At the rev-vdW-DF2 level, *IrCl3 + *B → *IrCl2 + *BCl on Ir(111) shows a Ir-Cl distance in the transition state (breaking bond) of 2.40 Å, a Cl-B distance in the transition state (forming bond) of 2.67 Å, a magnitude of the transition state's imaginary frequency (rigid slab) of 96 cm-1, a net Bader charge on the adsorbate in the transition state of -0.09 e and a zero-point correction to the forward barrier of -0.03 eV.